First-principles data

Calculations on the (001) surface of Ta2Mo [Fmmm] (6.8 Å film) with PBEsol (remark: doubtful: it includes the strain energy of another functional's geometry) yield a surface energy of 2.86 J/m2. With MACE-MPA-0 (machine-learned potential), we obtain for Pt4K2Se3S3 [Cm] a shear modulus (Hill average) of 14.35 GPa and a Young's modulus (Hill average) of 36.87 GPa. Calculations on SnSi7C8 [Pm] with PBE yield a bulk modulus of 198 GPa. Calculations on ZnSnSb2 [I-42d] with LDA yield a volume of 30.2 Å³/atom.